DFT results

According to DFT (PBEsol), trigonal Ir2Cu3Al3 (P3m1) ((0001)-plane biaxial strain: +1.5%, cell clamped out of plane) (remark: doubtful) has a half-trace of the in-plane stress tensor (compression negative) of 5.788 GPa.
According to DFT (r2SCAN), rhombohedral Pb3HgS2Se2 (R3m) has an E_form of -0.51 eV per atom.
According to EAM (force field), cubic Ta7Co (Im-3m) has an atomic volume of 17.2 Å^3/atom.
According to DFT (r2SCAN), Li3N (P6/mmm) (+2% biaxial strain in the (0001) plane) (remark: doubtful: two programs disagree under PBEsol) has a lowest zone-centre optic mode frequency (negative when imaginary) of 66.60 cm^-1.
At the HISS+SOC level, trigonal ScAl6BP8 (P3m1) shows a calculated VBM–CBM gap of 1.83 eV.
According to DFT (PBEsol), trigonal K2BaMnV2O8 (P-3m1) (under biaxial strain of +2% in the (11-20) plane) has a largest atomic spin magnetic moment of 3.970 μB, a ΔE vs. the undeformed cell of 4.185 meV per atom and a half-trace of the in-plane stress tensor (compression negative) of 2.495 GPa.
At the r²SCAN+D3(BJ) level, HfS3 (Cmcm) (+2% biaxial strain in the (010) plane) shows a ΔE vs. the undeformed cell of 7.598 meV per atom and a half-trace of the in-plane stress tensor (compression negative) of 2.958 GPa.
At the DFT (r2SCAN) level, rhombohedral InAl4P4Sb (R3m) shows an E_form of -0.53 eV per atom.
At the DFT (PBEsol) level, cubic NiCo2 (Fd-3m) shows a net magnetic moment μ of 1.35 μ_B/atom.
According to DFT (PBEsol), rhombohedral KIrSe2 (R-3m) has an E_form of -0.63 eV per atom.
At the MACE-MPA-0 (machine-learned potential) level, rhombohedral Mo3Co2Cu3 (R32) shows a bulk modulus B of 222 GPa.
At the DFT (PBEsol) level, Zn5Sc3 (Cmmm) shows a θD^el of 351.5 K.
According to DFT (r2SCAN), cubic MgCdGe (F-43m) has an atomic volume of 22.0 Å^3/atom.
At the DFT (PBEsol) level, tetragonal URuGa5 (P4/mmm) (+2.4% [001] uniaxial strain) shows a cell parameter a of 4.252 Å, a length of lattice vector c of 6.832 Å, a crystal density of 9.246 g/cm3, a mean nearest-neighbour distance of 2.647 Å, a shortest U nearest-neighbour distance of 2.958 Å and a longest center-to-vertex distance in the U coordination polyhedron of 3.416 Å. In experiments on unstrained URuGa5 (HoGa5Co type, P4/mmm), c = 6.8 Å.
According to PET-OMat-S (machine-learned potential), orthorhombic TaAl2 (Pnma) has an atomic volume of 16.3 Å^3/atom.
At the DFT (PBEsol) level, tetragonal Ti3Pt12Cu (P4/mmm) (same cell size and shape as Mn3Pt12Cu) shows an elastic stiffness coefficient c33 of 394.2 GPa, an elastic stiffness coefficient c44 of 145.4 GPa, a Voigt-Reuss-Hill Poisson ratio ν_VRH of 0.317, a longitudinal sound speed in the polycrystalline material of 4.906 km/s, a transverse sound velocity vt of the polycrystalline aggregate of 2.539 km/s and a θD^el of 347.6 K.
At the N12 level, SrFe2O6 (P63/mcm) (remark: not the ground state) shows a bulk modulus B of 111 GPa.
According to hybrid DFT (HSE06), monoclinic Cu2HgSnTe4 (C2) has an atomic volume of 30.4 Å^3/atom.
According to DFT (PBEsol), trigonal Li2TiN2 (P-3m1) has an atomic volume of 8.7 Å^3/atom.
At the r²SCAN+rVV10 level, Pt5PbP (P4/mmm) shows an atomic volume of 16.2 Å^3/atom.
At the r²SCAN+D4+SOC level, Cu2Te (Cmcm) shows a density of states within about 0.2 eV of the Fermi energy of 0.414 states/eV per atom.
According to hybrid DFT (HSE06), rhombohedral Li8SF6 (R-3) has a calculated direct gap Eg,dir of 6.488 eV.
According to DFT (PBEsol), VNbTaO6 (P42nm) (spins ferromagnetic) has a density of states within about 0.4 eV of the Fermi energy of 0.426 states/eV per atom, a spin polarisation of the electronic states near the Fermi level of 34.28 % and a largest atomic spin magnetic moment of 1.611 μB.
At the r²SCAN+D3(BJ)-ATM level, monoclinic Lu6Se5 (C2/m) (under biaxial strain of +1.6% in the (001) plane) shows a density of states within about 0.4 eV of the Fermi energy of 0.537 states/eV per atom.
At the PBEsol+DMFT level, 1T-niobium disulphide (P-3m1) (-1.5% [0001] uniaxial strain) shows a maximum long-time d-shell magnetic moment in the paramagnetic phase of 0.148 μB, an instantaneous d-shell moment (maximum over sites) of 1.675 μB and an effective mass enhancement of 1.115.
According to PET-MAD-S 1.6+D3(BJ) (machine-learned potential), Bi2OS2 (P4/nmm) (-1.5% biaxial strain in the (001) plane) has a ΔE vs. the undeformed cell of 5.566 meV per atom and a half-trace of the in-plane stress tensor (compression negative) of -2.769 GPa.
According to DFT (PBEsol), tetragonal Y8Fe2InGa5 (I4/mmm) has a calculated VBM–CBM gap of 0.00 eV.
At the PET-OMAD-S (machine-learned potential) level, WSe2 (Pa-3) (at 8 GPa) (remark: doubtful: it includes the strain energy of another functional's geometry) shows an enthalpy relative to the P-6m2 phase of 534.2 meV per atom.
According to hybrid DFT (HSE06), Al2CuInO5 (P3m1) (remark: doubtful: the k-mesh, or the interpolation on it, may be too coarse) has a largest atomic spin magnetic moment of 0.054 μB.
At the DFT (PBEsol) level, cubic KPbF3 (Pm-3m) shows an elastic stiffness coefficient c44 of 6.16 GPa, a Voigt-Reuss-Hill Poisson ratio ν_VRH of 0.351, a longitudinal sound speed in the polycrystalline material of 3.711 km/s, a transverse sound velocity vt of the polycrystalline aggregate of 1.780 km/s and a θD^el of 214.0 K.
According to DFT (PBEsol), YSc2Sb3 (I4/mmm) has an atomic volume of 26.0 Å^3/atom.
At the DFT-LDA level, tetragonal Ca2Li4Zn3Ga (P-4m2) (remark: doubtful: it includes the strain energy of another functional's geometry) shows an E_form of -0.09 eV per atom.